Computed values

At the r²SCAN level, Co8Fe3Mn2Si3 in Pm-3m, No. 221 shows a formation enthalpy of -0.39 eV per atom.
According to r²SCAN, CaFeN2Na in P2_12_12_1, No. 19 has a volume of 13.7 Å^3/atom.
At the r²SCAN level, K2CoMn2S4 in C222 shows a largest atomic magnetic moment of 4.02 Bohr magnetons and a magnetization of 0.00 T.
According to r²SCAN, A15 IrTi3 has a largest atomic magnetic moment of 0.34 Bohr magnetons, a magnetization of 0.07 T, an absolute value of the spin polarization at E_F of 1 % and an energy of the lowest non-ferromagnetic order relative to the ferromagnetic state of -4 meV per magnetic atom.
At the r²SCAN level, Ga2NiY6 in Immm, No. 71 shows a crystal density of 5.19 g/cc, an atomisation energy per atom of 4.32 eV per atom and a D(E_F) of 0.567 per eV per atom.
At the r²SCAN level, Li2MnPt2 in I4/mmm, No. 139 shows a net spin moment of 0.00 Bohr magnetons per atom.
At the PBE+U level, Cr2CsF6 in C2, No. 5 shows a net spin moment of 0.00 Bohr magnetons per atom.
According to r²SCAN, LiNiO4Sn in Imma, No. 74 has a net spin moment of 0.14 Bohr magnetons per atom.